Simulation summary

crystal  space group  system  functional  remark  result
(110) TaCo2Al surface  #225  8.3-Å-thick slab  HSE06  -  electronic density of states near the Fermi level (within about 0.2 eV) 0.215 states/eV per atom; spin polarization around the Fermi energy 69.87 %; maximum atom-resolved spin moment 1.535 μB
ScCuIn  P63/mmc  (11-20) surface, 9.0 Å film  HSE06  -  electronic density of states near the Fermi level (within about 0.2 eV) 0.588 states/eV per atom
(001) CeSF surface  #129  13.8-Å-thick slab  r²SCAN  -  electronic density of states near the Fermi level (within about 0.2 eV) 1.698 states/eV per atom; spin polarization around the Fermi energy 99.97 %; maximum atom-resolved spin moment 0.984 μB
InBi  P63mc  Sn substituting for Bi, 1 in 18  PBEsol  -  electronic density of states near the Fermi level (within about 0.4 eV) 0.189 states/eV per atom
Rh4Pd  Immm  (001) surface, 6.7 Å film  PBEsol  -  calculated energy gap 0.0 eV
hcp Ag  P63/mmc  Ni substituting for Ag, 1 in 36  PBEsol  -  electronic density of states near the Fermi level (within about 0.4 eV) 0.351 states/eV per atom
(100) PdAuAg4 surface  #12  12.8-Å-thick slab  PBEsol  doubtful  E_vac − EF 4.4 eV
Li2BaSiSTeSe2  #8  -  r²SCAN  -  cell volume per atom 26 A^3/atom